With r²SCAN, we obtain for the Ni_Mn defect in orthorhombic LaMnO₃ (1-in-8 replacement) a substitution energy E_sub of 1.78 eV.
With r²SCAN, we obtain for the Al_Si defect (site 3 of 3) in Si₇CGe₆ (R3) (1-in-14 replacement) a substitution energy E_sub of 0.70 eV.